Calculations on BiTeF [R3̄m] with HSE06 (remark: without LO-TO splitting) yield a maximum zone-center phonon frequency (no LO-TO splitting) of 375 cm-1.

With WC, we obtain for Ca₂Li₃ [P3̄m1] (remark: without LO-TO splitting) a maximum zone-center phonon frequency (no LO-TO splitting) of 410 cm-1.

Calculations on ScZr₃O [Pm3̄m] with r2SCAN (remark: without LO-TO splitting) yield a maximum zone-center phonon frequency (no LO-TO splitting) of 443 cm-1.

With LDA, we obtain for Ta3Te [Pm-3n] (remark: without LO-TO splitting) a maximum zone-center phonon frequency (no LO-TO splitting) of 232 cm-1.

With PBEsol, we obtain for HfSc₃Ga₄Sb₄ [I4mm] (remark: without LO-TO splitting) a maximum zone-center phonon frequency (no LO-TO splitting) of 261 cm-1.

Calculations on ordered LiNbSe₁.₅S₀.₅ [P3m1] with MACE-MPA-0 (machine-learned potential) (remark: without LO-TO splitting) yield a maximum zone-center phonon frequency (no LO-TO splitting) of 319 cm-1.

Calculations on In3GaSb4 [P-4m2] with r2SCAN (remark: without LO-TO splitting) yield a maximum zone-center phonon frequency (no LO-TO splitting) of 203 cm-1.

Calculations on InGa3As3N [Pm] (+3.6% uniaxial strain along [001]) with PET-MAD-S 1.6 (machine-learned potential) (remark: without LO-TO splitting) yield a maximum zone-center phonon frequency (no LO-TO splitting) of 530 cm-1.

Calculations on ZnAl₂GeO₆ [P3̄m1] with MACE-MPA-0+D3(BJ) (machine-learned potential) (remark: without LO-TO splitting) yield a maximum zone-center phonon frequency (no LO-TO splitting) of 811 cm-1.

Calculations on TaRh2 [Cmmm] (+1.6% biaxial strain in the (001) plane, other dimensions held) with r2SCAN (remark: without LO-TO splitting) yield a maximum zone-center phonon frequency (no LO-TO splitting) of 222 cm-1.

Calculations on Ca2LaNbO6 [R3] (+2% biaxial strain in the (0001) plane) with PBEsol (remark: without LO-TO splitting) yield a maximum zone-center phonon frequency (no LO-TO splitting) of 700 cm-1.

With HSE06, we obtain for ordered YAl₀.₅In₀.₅O₃ [Cm] (remark: without LO-TO splitting) a maximum zone-center phonon frequency (no LO-TO splitting) of 737 cm-1.

Calculations on PbSnSSe [Pmm2] with LDA (remark: without LO-TO splitting) yield a maximum zone-center phonon frequency (no LO-TO splitting) of 135 cm-1.

Calculations on kesterite AZTS (at 4 GPa) with PET-OMAD-S (machine-learned potential) (remark: without LO-TO splitting) yield a maximum zone-center phonon frequency (no LO-TO splitting) of 359 cm-1.

Calculations on Ti₃O [R3̄c] with r2SCAN (remark: without LO-TO splitting) yield a maximum zone-center phonon frequency (no LO-TO splitting) of 538 cm-1.

With PET-OMat-S (machine-learned potential), we obtain for Sr2Se3 [I41md] (remark: without LO-TO splitting) a maximum zone-center phonon frequency (no LO-TO splitting) of 232 cm-1.